ωB97M-V//ωB97X-D3(BJ) predicts that gaseous Y(NMe2)2 (name: bis(dimethylamido)yttrium) (remark: not checked against measurements) has an adiabatic ionization energy of 5.11 eV.